compound	symmetry	case	theory	remark	result	measured
SrAg₂GeS₄	I222	-	HSE06	-	calculated Eg^dir 1.792 eV; orientationally averaged effective hole mass (harmonic average) 0.424 m_e	-
Zr2PdCu2	I4/mmm	-	PBEsol	-	softest optical mode frequency at q = 0 (negative if unstable) 89.13 1/cm	-
AgCd₂InSe₂S₂	Fmm2	-	HSE12	-	calculated Eg^dir 1.781 eV	-
Ba₂AuSb	P4/mmm	-	PBEsol	-	θD from the mean sound velocity 165.2 K	-
InGa4AlSb6	P3m1	-	PET-OMAD-S (machine-learned potential)	-	softest optical mode frequency at q = 0 (negative if unstable) 25.87 1/cm	-
tetragonal GeP	I4mm	-	r2SCAN	-	length of lattice vector a 3.539 Å; cell parameter along the c axis 5.698 Å; ρ 4.820 g/cm3; average nearest-neighbor distance 2.377 Å; average distance between P and its 5 nearest neighbours 2.513 Å	a = 3.544, c = 5.581 Å (tetragonal high-pressure phase (distorted NaCl), quenched, X-ray precession photographs), density 4.9 g/cm³ (tetragonal high-pressure phase (distorted NaCl), quenched, X-ray density)
MgCd₂S₂Te	P3m1	+4.5% biaxial strain in the (0001) plane	HSE06	-	out-of-plane strain ε⊥ for the (0001) orientation -3.292 %	-
NiAsSe	Pmn2₁	-	TM	-	DOS within ~0.2 eV of EF 0.549 states/eV per atom	-
Ga₃AlPAs₃	R3m	at 4 GPa	HSE06	-	softest optical mode frequency at q = 0 (negative if unstable) 52.58 1/cm	-
FrRbAg₂Te₂	P3̄m1	at 3 GPa	AM05	without LO-TO splitting	top zone-centre optical mode 157 1/cm	-
Sc₂NbGaC	P4/mmm	-	HSE06	-	softest optical mode frequency at q = 0 (negative if unstable) 114.3 1/cm	-
zinc-blende ZnS	F-43m	+1.6% biaxial strain in the (110) plane	r2SCAN	-	calculated electronic band gap 2.50 eV	unstrained ZnS (sphalerite, F-43m): band gap 3.7 eV (0 K)
Sn₅SSe₃Te	R3m	-1.5% uniaxial strain along [0001]	PBEsol	without LO-TO splitting	top zone-centre optical mode 200 1/cm	-
Ag₆In	C2/m	-	r2SCAN	without LO-TO splitting	top zone-centre optical mode 145 1/cm	-
BaZnOSe	Cmcm	-	PBEsol	-	E_f -1.80 eV per atom	-
Mn2PtGe	P4/mmm	-3.6% uniaxial strain along [100], other dimensions held	HSE12	-	softest optical mode frequency at q = 0 (negative if unstable) 98.31 1/cm	-
BaMoBiO₆	P312	-	PBEsol	-	E_f -1.93 eV per atom	-
KNa₃C₄N₄	Pm	-	r2SCAN	-	E_f -0.29 eV per atom	-
SrCa₅P₃At₃	Cm	at 3 GPa	DD-r2SCANH	-	calculated Eg^dir 3.067 eV	-
MgYNO	P4/mmm	-	PBEsol	-	shear modulus (VRH average) 115.5 GPa; Young's modulus (Voigt–Reuss–Hill average) 278.4 GPa; C11 292.4 GPa; C12 66.58 GPa; C13 88.59 GPa	-
Hg2PCl2	C2/m	-	PBEsol	-	E_f -0.49 eV per atom	-
Sc₂SbTe	P6̄m2	-	PBEsol	-	bulk resistivity at room temperature 22.0 μΩ-cm	-
InGa₄PAs₄	R3m	+0.75% biaxial strain in the (0001) plane	PET-OMAD-S+D3(BJ) (machine-learned potential)	without LO-TO splitting	top zone-centre optical mode 358 1/cm	-
Zr2Ag3	P4/nmm	+1% biaxial strain in the (100) plane	r2SCAN	-	calculated electronic band gap 0.00 eV	-